First-principles data

We ran r²SCAN molecular dynamics on the recoil ejection of Cu from the surface of bare Cu2O(111) (kick along the outward normal to the Cu atom, which has 1 Cu-O bond to the surface and lies 1.23 Å below the highest atom, 1.24 nm² cell at 0 K, one trajectory after a recoil of 4.418 eV) (remark: may be off, as the trajectory didn't conserve energy well) and found that its greatest force pulling the Cu back is 1.36 eV/Å, its rise of the Cu at the greatest force is 2.34 Å, its angle of its flight from the normal (as the Cu comes clear) is 24 degrees, its kinetic energy of its lateral motion (as the Cu comes clear) is 0.07 eV, its kinetic energy of the slab (as the Cu comes clear) is 0.50 eV and its largest displacement in the slab (as the Cu comes clear) is 0.55 Å.